Calculated properties

cubic trimolybdenum silicide [#223], La in solid solution, rich limits set by the pure elements or spontaneous vacancies, ignoring other compounds by PBEsol on r2SCAN geometries (remark: the same calculation in r2SCAN missed its lab check) => equilibrium E$_a$ for Mo-vacancy-assisted diffusion from the ground-state site, Mo-rich 4.23 eV, activation energy for Mo-vacancy-mediated diffusion at equilibrium under Si-rich conditions, referenced to the most stable site 3.73 eV